With CCSD(T)//ωB97X-D3(BJ), we obtain for the gas-phase dissociative ionization e⁻ + SbMe2(OiPr) → SbMe(OiPr)⁺ + CH3 + 2 e⁻ (remark: not checked against measurements) a thermochemical threshold energy at 0 K of 9.52 eV.

Calculations on the gas-phase dissociative electron attachment e⁻ + Y(vinyl)3 → Y(vinyl)2⁻ + C2H3 with PBE0-D3(BJ)//ωB97X-D3(BJ) (remark: not checked against measurements) yield a thermochemical threshold energy at 0 K of 2.76 eV.

Calculations on the gas-phase dissociative ionization e⁻ + TiEt4 → TiEt3 + C2H5⁺ + 2 e⁻ with r2SCAN-D4//ωB97X-D3(BJ) (remark: not checked against measurements) yield a thermochemical threshold energy at 0 K of 10.77 eV.

Calculations on the gas-phase dissociative ionization e⁻ + SePhCl → SeCl + Ph⁺ + 2 e⁻ with B2GP-PLYP-D3(BJ)//ωB97X-D3(BJ) (remark: not checked against measurements) yield a thermochemical threshold energy at 0 K of 11.32 eV.

Calculations on the gas-phase dissociative electron attachment e⁻ + ZrCl3(hmds) → ZrCl2(hmds) + Cl⁻ (hmds: bis(trimethylsilyl)amido) with PBE0-D3(BJ)//ωB97X-D3(BJ) (remark: not checked against measurements) yield a thermochemical threshold energy at 0 K of 1.42 eV.

Calculations on the gas-phase dissociative ionization e⁻ + SiMe3(OiPr) → SiMe3⁺ + OiPr + 2 e⁻ with CCSD(T)//ωB97X-D3(BJ) (remark: not checked against measurements) yield a thermochemical threshold energy at 0 K of 11.46 eV.

With CCSD(T)//ωB97X-D3(BJ), we obtain for the gas-phase ion-pair formation e⁻ + Te(NEt2)(OH) → Te(OH)⁻ + NEt2⁺ (rearranged) + e⁻ (remark: not checked against measurements) a thermochemical threshold energy at 0 K of 5.35 eV.

With r2SCAN-D4//ωB97X-D3(BJ), we obtain for the gas-phase dissociative ionization e⁻ + TeCl(NEt2) → Te(NEt2)⁺ + Cl + 2 e⁻ (remark: not checked against measurements; a ground state's spin is unsure) a thermochemical threshold energy at 0 K of 9.94 eV.

With PBE0-D3(BJ)//ωB97X-D3(BJ), we obtain for the gas-phase ion-pair formation e⁻ + Ru(vtms)(CO)3 → Ru(CO)3⁻ + SiMe3(vinyl)⁺ + e⁻ (vtms: vinyltrimethylsilane) (remark: not checked against measurements) a thermochemical threshold energy at 0 K of 8.83 eV.

With r2SCAN-D4//ωB97X-D3(BJ), we obtain for the gas-phase dissociative ionization e⁻ + RuH(iPr-amd)(CO)2 → RuH(CO)2⁺ + iPr-amd + 2 e⁻ (iPr-amd: N,N'-diisopropylacetamidinato) (remark: not checked against measurements) a thermochemical threshold energy at 0 K of 11.69 eV.

Calculations on the gas-phase dissociative electron attachment e⁻ + AlMe3(PMe3) → AlMe2(PMe3) + CH3⁻ with CCSD(T)//ωB97X-D3(BJ) (remark: not checked against measurements) yield a thermochemical threshold energy at 0 K of 3.50 eV.

Calculations on the gas-phase dissociative ionization e⁻ + Sc(NMe2)3 → Sc(NMe2)2⁺ + NMe2 + 2 e⁻ with B2GP-PLYP-D3(BJ)//ωB97X-D3(BJ) (remark: not checked against measurements) yield a thermochemical threshold energy at 0 K of 9.09 eV.